Formula & Symmetry & Case & Theory & Remark & Result \\
\hline
Fe4NiAl5 & P4/mmm & Ag substituting for Ni, 1 in 4 & r2SCAN & doubtful & mean density of states in a window of roughly ±0.4 eV centred on EF 0.549 states/eV per atom; DOS spin polarization near EF -39.96 %; net spin magnetization integrated over the cell 18.81 μB; highest spin moment of any atom 2.419 μB \\
palmierite-type Sr3V2O8 & - & Ga dopant on a vanadium site, 1 in 4 & MS1 & - & net spin magnetization integrated over the cell 2.004 μB; highest spin moment of any atom 0.465 μB \\